First-principles data

| Formula | System | Functional | Wiberg bond order from barium to the ligand's alcohol OH | Largest Wiberg bond index between Ba and a carboxyl O of the ligand | Lowest Wiberg index between barium and an aqua ligand | Greatest Ba–Ow Wiberg index among the water ligands |
|---|---|---|---|---|---|---|
| [Ba(C6H5O7)(OH)(H2O)6]²⁻(aq) | distorted bicapped square antiprismatic, singlet, ligand bound by 1 alcohol OH and 2 carboxyl O, protonated at coordinated alcohol O; ligand, in any protonation state: citrate | ωB97M-V/SMD//B3LYP-D4 with no outer waters | 0.04 | 0.06 | 0.03 | 0.04 |